Crystal; Space group; Functional; Result
rhombohedral NaCo2TeO6; No. 146; r2SCAN+U; "electron mass (in the ab plane) 5.0 m_e; electron mass (along c) 7.9 m_e"
orthorhombic Y5RhGa2; No. 55; r²SCAN; "electrons per atom (filled shells, Ga 4p) 2.6; band centre from the Fermi level (filled shells, Ga 4p) -1.43 eV"
Am3SbO3; C2/m; r²SCAN; formation energy -2.6 eV per atom
tetragonal Mg2Ni2PtZn5; No. 127; r²SCAN; "mean Bader charge (Mg) 1.59 e; mean Bader charge (Ni) -0.87 e; mean Bader charge (Pt) -1.15 e; mean Bader charge (Zn) -0.06 e"
GdHSe; P-6m2; r²SCAN; "nearest neighbours (Gd–H) 2.24 Å; nearest neighbours (Gd–Se) 2.99 Å"
K2CeCrSe4; P2/m; r2SCAN+rVV10; formation energy -1.5 eV per atom
tetragonal Sc2ZrPtO; No. 123; r²SCAN; "states at Fermi level with spin-orbit coupling 0.75 per eV per atom; cohesive energy with spin-orbit coupling 6.09 eV/atom"
ScP2Se6; R3; r2SCAN+rVV10; "electrons per atom (filled shells, Sc 3d) 1.6; electrons per atom (filled shells, P 3p) 3.0; electrons per atom (filled shells, Se 4p) 4.4; band centre from the Fermi level (filled shells, Se 4p) -2.02 eV"